First-principles data

reaction TiCl₄* + AlCl₂* → AlCl₃* + TiCl₃* on the Al-terminated Al₃Ti(110) surface by r2SCAN+rVV10//rev-vdW-DF2 (remark: this method puts whole depositions too far uphill; may include the slab's own magnetism) => reaction energy (each species adsorbed separately) 0.08 eV